{"compound": "Rb3KMg2Cl8", "space_group": "P-3m1", "method": "r²SCAN+rVV10", "calculated energy band gap [eV]": 5.50}
{"compound": "Hf₂NbGe", "space_group": "No. 123", "method": "r²SCAN", "calculated energy band gap [eV]": 0.00}
{"compound": "AgCd₂WO₆", "space_group": "No. 12", "method": "HSE", "calculated energy band gap [eV]": 1.87}
{"compound": "Sr2MgSn", "space_group": "Fm-3m", "method": "r²SCAN", "calculated energy band gap [eV]": 0.00}
{"compound": "CaMg₂(PO₄)₂", "space_group": "No. 147", "method": "HSE", "calculated energy band gap [eV]": 6.82}
{"compound": "EuNiF₅", "space_group": "No. 15", "method": "HSE", "calculated energy band gap [eV]": 3.33}
{"compound": "Ba₃NbP₃O", "space_group": "No. 62", "method": "HSE", "calculated energy band gap [eV]": 1.72}
{"compound": "Li₃PtO₄", "space_group": "No. 13", "method": "r²SCAN", "calculated energy band gap [eV]": 0.00}